First-principles data

We ran r2SCAN on V_O containing one H in amorphous In_5Ga_1Zn_6O_x (q = -1, d(H–In) = 1.80 Å, 2.05 Å, d_min(H···O) = 2.25 Å) (remark: a learned potential made the glass; this method's wavenumbers just missed their lab check) and found that its maximum harmonic vibrational wavenumber of H is 1601 cm⁻¹ and its H Bader charge is -0.46 e.

When interstitial H in loosely packed, low-density amorphous InGaZnO4 (5.53 g/cm³) (q = -1, d(H–Zn) = 1.61 Å, 1.71 Å, d_min(H···O) = 2.34 Å) is calculated with r2SCAN (remark: a learned potential made the glass; this method's wavenumbers just missed their lab check), the maximum harmonic vibrational wavenumber of H is 1746 cm⁻¹ and the H Bader charge is -0.41 e.

We ran r2SCAN on an H-occupied O vacancy in amorphous Ga-Zn oxide with Ga:Zn = 1:1 (q = +1, d(H–Zn) = 1.67 Å, 1.68 Å, d_min(H···O) = 2.90 Å) (remark: a learned potential made the glass; this method's wavenumbers just missed their lab check) and found that its maximum harmonic vibrational wavenumber of H is 1536 cm⁻¹ and its H Bader charge is -0.42 e.

When V_O containing one H in amorphous In_10Ga_1Zn_1O_x (q = -1, d(H–In) = 1.82 Å, 1.99 Å, d_min(H···O) = 2.60 Å) is calculated with r2SCAN (remark: a learned potential made the glass; this method's wavenumbers just missed their lab check), the maximum harmonic vibrational wavenumber of H is 1499 cm⁻¹ and the H Bader charge is -0.44 e.

When a-In-Ga-O (In:Ga = 1:1) containing an H_i defect (q = -1, d(H–In) = 1.68 Å, d_min(H···O) = 2.53 Å) is calculated with r2SCAN (remark: a learned potential made the glass; this method's wavenumbers just missed their lab check), the maximum harmonic vibrational wavenumber of H is 1925 cm⁻¹ and the H Bader charge is -0.29 e.

We ran r2SCAN on V_O containing one H in amorphous In_1Ga_4Zn_1O_x (-1 charge state, H–Ga and H–Zn bond lengths 1.58 and 1.67 Å, shortest H···O distance 2.27 Å) (remark: a learned potential made the glass; this method's wavenumbers just missed their lab check) and found that its maximum harmonic vibrational wavenumber of H is 2037 cm⁻¹ and its H Bader charge is -0.44 e.

We ran r2SCAN on V_O containing one H in amorphous In_3Ga_1Zn_2O_x (-1 charge state, H–Zn and H–In bond lengths 1.68 and 1.83 Å, shortest H···O distance 2.51 Å) (remark: a learned potential made the glass; this method's wavenumbers just missed their lab check) and found that its maximum harmonic vibrational wavenumber of H is 1579 cm⁻¹ and its H Bader charge is -0.43 e.

When interstitial hydrogen in amorphous indium gallium zinc oxide (In:Ga:Zn = 2:1:1) (q = -1, d(H–In) = 1.88 Å, 1.93 Å, d_min(H···O) = 2.52 Å) is calculated with r2SCAN (remark: a learned potential made the glass; this method's wavenumbers just missed their lab check), the maximum harmonic vibrational wavenumber of H is 1546 cm⁻¹ and the H Bader charge is -0.45 e.

We ran r2SCAN on interstitial hydrogen in amorphous indium gallium zinc oxide (In:Ga:Zn = 2:3:1) (q = -1, d(H–Ga) = 1.56 Å, d_min(H···O) = 2.25 Å) (remark: a learned potential made the glass; this method's wavenumbers just missed their lab check) and found that its maximum harmonic vibrational wavenumber of H is 1957 cm⁻¹ and its H Bader charge is -0.43 e.

We ran r2SCAN on hydrogen interstitial (H_i) in amorphous Ga2O3 (q = -1, d(H–Ga) = 1.49 Å, d_min(H···O) = 2.08 Å) (remark: a learned potential made the glass; this method's wavenumbers just missed their lab check) and found that its maximum harmonic vibrational wavenumber of H is 2258 cm⁻¹ and its H Bader charge is -0.29 e.

When an H-occupied O vacancy in amorphous In-Ga oxide with In:Ga = 1:2 (q = -1, d(H–Ga) = 1.51 Å, d_min(H···O) = 2.56 Å) is calculated with r2SCAN (remark: a learned potential made the glass; this method's wavenumbers just missed their lab check), the maximum harmonic vibrational wavenumber of H is 2101 cm⁻¹ and the H Bader charge is -0.37 e.

When a-In-Zn-O (In:Zn = 1:3) containing an H_i defect (-1 charge state, H coordinated to two Zn (1.77, 1.90 Å) and one In (2.10 Å), nearest O 2.50 Å from H) is calculated with r2SCAN (remark: a learned potential made the glass; this method's wavenumbers just missed their lab check), the maximum harmonic vibrational wavenumber of H is 1165 cm⁻¹ and the H Bader charge is -0.45 e.

When V_O containing one H in amorphous In_1Ga_2Zn_1O_x (+1 charge state, H–Ga and H–In bond lengths 1.74 and 1.90 Å, shortest H···O distance 2.46 Å) is calculated with r2SCAN (remark: a learned potential made the glass; this method's wavenumbers just missed their lab check), the maximum harmonic vibrational wavenumber of H is 1523 cm⁻¹ and the H Bader charge is -0.44 e.

When an O vacancy holding one H in amorphous In-Ga-Zn oxide (In:Ga:Zn = 3:1:1) (charge -1, with H bonded to In at 1.71 Å, and 2.35 Å from the nearest O) is calculated with r2SCAN (remark: a learned potential made the glass; this method's wavenumbers just missed their lab check), the maximum harmonic vibrational wavenumber of H is 1846 cm⁻¹ and the H Bader charge is -0.40 e.

We ran r2SCAN on an H-occupied O vacancy in amorphous In-Zn oxide with In:Zn = 5:1 (q = -1, d(H–In) = 1.77 Å, 1.97 Å, d_min(H···O) = 2.61 Å) (remark: a learned potential made the glass; this method's wavenumbers just missed their lab check) and found that its maximum harmonic vibrational wavenumber of H is 1731 cm⁻¹ and its H Bader charge is -0.42 e.

When interstitial H in amorphous In-Zn oxide (In:Zn = 1:2) (charge -1, with H bonded to In at 1.88 Å, Zn at 2.00 Å, In at 2.24 Å, and 2.51 Å from the nearest O) is calculated with r2SCAN (remark: a learned potential made the glass; this method's wavenumbers just missed their lab check), the maximum harmonic vibrational wavenumber of H is 1304 cm⁻¹ and the H Bader charge is -0.46 e.

We ran r2SCAN on interstitial hydrogen in amorphous indium gallium zinc oxide (In:Ga:Zn = 1:3:2) (q = -1, d(H–Zn) = 1.66 Å, 1.67 Å, d_min(H···O) = 2.57 Å) (remark: a learned potential made the glass; this method's wavenumbers just missed their lab check) and found that its maximum harmonic vibrational wavenumber of H is 1707 cm⁻¹ and its H Bader charge is -0.43 e.

We ran r2SCAN on a-In-Zn-O (In:Zn = 1:5) containing an H_i defect (charge state -1, H–Zn bond lengths 1.62, 1.87 and 2.05 Å, nearest H–O distance 2.69 Å) (remark: a learned potential made the glass; this method's wavenumbers just missed their lab check) and found that its maximum harmonic vibrational wavenumber of H is 1577 cm⁻¹ and its H Bader charge is -0.43 e.